Formula  Case  Functional  Remark  Result
monoclinic zirconium dioxide  point defect Pd<sub>Zr</sub>, net spin 0 μB at charge -2 and 1 μB at charge -3  r2SCAN meta-GGA  such values missed their lab check  lattice relaxation energy in charge state -2, starting from the relaxed structure of charge state -3 1.13 eV; Huang-Rhys parameter for charge state -2, from the relaxed geometry of charge state -3 20; energy of the effective phonon mode at charge -2, 1D configuration coordinate for the -2/-3 transition 52 meV; lattice relaxation energy in charge state -3, starting from the relaxed structure of charge state -2 1.01 eV; Huang-Rhys parameter for charge state -3, from the relaxed geometry of charge state -2 19; energy of the effective phonon mode at charge -3, 1D configuration coordinate for the -2/-3 transition 45 meV
acid-hydrolytic rupture of the Si–N linkage of SiF<sub>3</sub>-N(SiH<sub>3</sub>)<sub>2</sub> (a molecular model of silicon nitride) by H<sub>3</sub>O⁺ in aqueous media  1 further explicit water, etchant at 1 mol/L, associative path  r²SCAN-D4/SMD//B3LYP-D4  this method missed its lab check; with so few waters the separated reactants lie too high, so the etchant seems too reactive  G(reactant complex) − G(separated reactants) at 25 °C 31.7 kJ mol⁻¹; Gibbs free energy change at 25 °C from the separated reactants to transition state 1 (Si-O bond-forming step) 93.0 kJ mol⁻¹; ΔG(INT1, adduct) at 25 °C relative to separated reactants 82.2 kJ mol⁻¹; relative Gibbs energy of TS2 (hydrogen transfer, 25 °C, separated reactants as zero) 86.0 kJ mol⁻¹; relative Gibbs energy of the adduct INT2 (25 °C, separated reactants as zero) 39.2 kJ mol⁻¹; TS3 free energy vs. free reactants (H transfer with Si-N bond rupture, 25 °C) 56.4 kJ mol⁻¹
t-phase HfO<sub>2</sub> (P42/nmc) anion-doped with S on 6.25% of the anion sublattice  stress-free, Hf32O60S4 cell  r²SCAN+rVV10  this method missed its lab check; the tetragonal cell is distorted, and is tetragonal only on average; linear only in small fields  orientationally averaged static dielectric constant, clamped cell 30.1; minimum principal static dielectric constant (clamped, constant strain) 19.9; intermediate principal static dielectric constant at constant strain 33.7; highest principal static k value at fixed strain 36.5
wurtzite GaN alloyed with Sr and Hf at 4.17% and 4.17% of the cation sites, respectively  stress-free, one quasi-random Ga44Sr2Hf2N48 cell, uniform polarization reversal through the layered hexagonal structure  r²SCAN+rVV10  this method missed its lab check; real films switch at far lower fields  intrinsic E<sub>c</sub> from the steepest slope of the path (forward) 36.8 MV/cm; theoretical intrinsic coercivity from the steepest slope of the polarization-reversal path, backward 35.7 MV/cm